First-principles data

When PbSiC2 [Pmm2] (at 0.5 GPa) is calculated with rev-vdW-DF2, the density of states N(E) averaged over approximately E_F ± 0.2 eV is 0.307 states/eV per atom and the mean Fermi velocity ⟨v_F⟩ is 7.979 10⁵ m/s.
We ran DFT (LDA) on Y2Pd2SiTe [R3m] (remark: doubtful: the gap is so narrow that the bands may be inverted) and found that its hole conductivity effective mass (directional harmonic mean) is 0.245 m0.
We ran HSE06@PBE on a nanosheet of ordered In0.5Ga0.5Se (uniaxially strained by +0.8% along a shortest lattice vector) (remark: doubtful) and found that its CBM depth below vacuum is 3.88 eV.
When KIn2CP [P4mm] is calculated with DFT-r2SCAN, the E_f is 0.34 eV atom⁻¹.